compound; space group; case; theory; remark; result; experimental value
ordered InP0.875As0.125; #216; -; HSE06 hybrid DFT; -; calculated direct band gap 1.224 eV; -
Cs2PbBrI3; #71; +1.6% biaxial strain in the (001) plane, other dimensions held; MGGAC; -; calculated direct band gap 2.606 eV; -
PbBrI; R-3m; +1% biaxial strain in the (0001) plane; revTPSS; -; calculated direct band gap 2.429 eV; -
Ba3CaSe4; P4/mmm; -4.5% uniaxial strain along [110], other dimensions held; r2SCAN meta-GGA; -; calculated direct band gap 2.095 eV; -
ordered ZnSe0.5Te0.5; #156; -; HSE06 hybrid DFT; -; calculated direct band gap 1.488 eV; ZnSe0.5Te0.5 (alloy, F-43m): band gap = 2.12 eV
Au2Al2Se3Te; C2; at 4 GPa; HSE06 hybrid DFT; -; calculated direct band gap 2.262 eV; -
KLaSnF6; P3; -; RS-DDH; -; calculated direct band gap 6.664 eV; -
NaTe; #160; -; DFT (PBEsol); doubtful: the gap is so narrow that the bands may be crossed or inverted; calculated direct band gap 0.062 eV; -
ordered Ga0.5Al0.5BN2; #38; -0.75% biaxial strain in the (001) plane; HSE06 hybrid DFT; -; "calculated direct band gap 4.565 eV; E_strain 1.628 meV per atom; half-trace of the in-plane stress tensor (compression negative) -3.996 GPa"; -
CdAs2; I4122; -2.4% uniaxial strain along [110], other dimensions held; HSE06 hybrid DFT; -; calculated direct band gap 1.487 eV; -
CdI2-type SiS2; P-3m1; at 4.5 GPa; DD-RSH-CAM; -; calculated direct band gap 2.987 eV; -
ordered Mg0.5Zn0.5Te; #115; -2.4% uniaxial strain along [001]; DD-r²SCANH; -; calculated direct band gap 2.751 eV; -
YAlO2S; #99; on the lattice of BiAlO2S; LAK; -; calculated direct band gap 3.886 eV; -
YAl2N3; #36; -; HISS; -; calculated direct band gap 4.155 eV; -
HfSn2S6; R-3; at 2 GPa; DD-r²SCANH; -; calculated direct band gap 2.002 eV; -
NiAs-type BaO; P63/mmc; +1.2% uniaxial strain along [1-100]; HSE06 hybrid DFT; -; "calculated direct band gap 3.825 eV; E_strain 0.704 meV per atom; uniaxial normal stress (compression negative) 0.926 GPa"; unstrained BaO (NaCl type, Fm-3m): smallest direct gap = 3.98 eV (single crystal, 2 K, direct gap at X point)